At the LDA level, a neutral As-on-Ga antisite defect (AsGa) (site 1 of 6) in trigonal Ga6AsSb5 (P3m1) (36 atoms per supercell, pure elements as reference) (remark: doubtful) shows an E_f of 1.50 eV. According to PET-OMAD-S (machine-learned potential), a neutral Al-on-Ti antisite in TiCuAl2 (P4/mmm) (32-atom cell, from the pure elements) has an E_f of 0.37 eV. At the PBE+D3(BJ) level, a neutral Sb-on-Te antisite (next to 3 Bi) in BiSbTe3 (R3m) (35-atom cell, from the pure elements) (remark: doubtful) shows an E_f of 0.70 eV. According to MACE-MPA-0 (machine-learned potential), a neutral Ge-on-Si antisite in Ge3Si3N8 (P-6) (28-atom cell, from the pure elements) has an E_f of 2.55 eV. According to r2SCAN+D3(BJ), a neutral In-on-Ga antisite (next to 1 Ga and 3 Te) in InGa3Te2Se2 (P3m1) (32-atom cell, from the pure elements) has an E_f of 0.23 eV. At the PBEsol level, a neutral missing C atom (VC) (site 1 of 6) in trigonal GeSi5C6 (P3m1) (48 atoms per supercell, pure elements as reference) shows an E_f of 2.30 eV. According to MACE-MPA-0 (machine-learned potential), a neutral missing Sn atom (VSn) in orthorhombic SnO (Pmn21) (Sn-rich chemical potentials, 32 atoms per supercell, biaxial ε∥ = +2.4% in (010)) (remark: doubtful: it includes the strain energy of another functional's geometry) has an E_f of 1.49 eV. At the WC level, a neutral Co vacancy (next to 6 Co, 2 Ge and 5 Si) in Co4GeSi3 (R3) (32-atom cell, from the pure elements) (remark: doubtful: it includes the strain energy of another functional's geometry) shows an E_f of 1.09 eV. According to vdW-DF-cx, a neutral missing O atom (VO) (next to 2 Hf) in tetragonal ZrHf3O8 (I-42m) (24 atoms per supercell, pure elements as reference) (remark: doubtful: it includes the strain energy of another functional's geometry) has an E_f of 6.38 eV. At the r2SCAN level, the neutral H interstitial (H_i) in rhombohedral NiMgO2 (R-3m) (28 atoms per supercell, pure elements as reference) shows an E_f of 2.23 eV. According to revPBE, a neutral missing Zn atom (VZn) in tetragonal ZnMgO2 (P-4m2) (32 atoms per supercell, pure elements as reference) (remark: doubtful: it includes the strain energy of another functional's geometry) has an E_f of 6.06 eV. At the PBE level, a neutral missing Zr atom (VZr) in tetragonal ZrHfSi2O8 (I-4) (60 atoms per supercell, pure elements as reference) shows an E_f of 16.10 eV. At the PBE level, a neutral missing Zn atom (VZn) in tetragonal Zn2SSe (P-4m2) (biaxially strained by +3% in the (001) plane, supercell of 32 atoms, pure-element chemical potentials) shows an E_f of 3.59 eV. At the PBEsol level, a neutral missing Si atom (VSi) (site 3 of 3) in rhombohedral ZrSi5C6 (R3) (24 atoms per supercell, pure elements as reference) (remark: doubtful: it includes the strain energy of another functional's geometry) shows an E_f of 7.83 eV. At the r2SCAN level, a neutral missing La atom (VLa) in α-ThSi2-type LaSi2 (La-rich case, periodic cell with 30 atoms) shows an E_f of 3.77 eV. According to PBE, a neutral In-on-La antisite defect (InLa) in cubic InCu2La (Fm-3m) (32 atoms per supercell, pure elements as reference) (remark: doubtful: it includes the strain energy of another functional's geometry) has an E_f of 1.51 eV. According to PET-MAD-S 1.6 (machine-learned potential), a neutral missing C atom (VC) (site 1 of 2) in triclinic GeSi9C2 (P1) (24 atoms per supercell, pure elements as reference) has an E_f of 0.86 eV. According to SCAN, a neutral N vacancy (next to 3 Ga and 1 In) in InGa4N5 (I-4) (30-atom cell, from the pure elements) (remark: doubtful: it includes the strain energy of another functional's geometry) has an E_f of 3.43 eV. According to LDA, a neutral Ti-on-Ge antisite defect (TiGe) in orthorhombic NiTiGe (Pnma) (24 atoms per supercell, pure elements as reference) (remark: doubtful: it includes the strain energy of another functional's geometry) has an E_f of 2.83 eV. According to PBE, a neutral missing N atom (VN) (site 2 of 4) in trigonal MoWN2 (P3m1) (32 atoms per supercell, pure elements as reference) has an E_f of 1.10 eV. According to r2SCAN, a neutral missing Sn atom (VSn) (next to 2 Si and 2 Sn) in orthorhombic SiSn (Ama2) (Sn-rich case, periodic cell with 48 atoms) has an E_f of 0.40 eV. At the MACE-MPA-0 (machine-learned potential) level, a neutral Te-on-Sb antisite defect (TeSb) in a sheet of ScGeSbTe4 (28 atoms per supercell, pure elements as reference) shows an E_f of -0.70 eV. According to BLYP+D3, a neutral missing In atom (VIn) (site 3 of 6) in monoclinic In6As5Sb (Pm) (24 atoms per supercell, pure elements as reference) (remark: doubtful: it includes the strain energy of another functional's geometry) has an E_f of 2.75 eV. At the PBEsol level, a neutral Te-on-Se antisite defect (TeSe) (site 3 of 5) in a sheet of ZrHf2Se5Te (27 atoms per supercell, pure elements as reference) shows an E_f of 0.79 eV.